{"formula": "amorphous-phase InGaZnO₄", "case": "O atom (bonded to 1 In and 2 Ga; 3.22 Å from the defect) at an O vacancy (charge 0; the missing O was bonded to 2 In and 1 Ga; nearest metals In at 1.9 Å, In at 1.9 Å, Ga at 3.0 Å, In at 3.1 Å and Ga at 3.5 Å)", "xc": "HSE06 on r2SCAN geometries", "remark": "such values missed their lab check; a learned potential made the glass", "quadrupole coupling C_Q of ¹⁷O [MHz]": 5.91}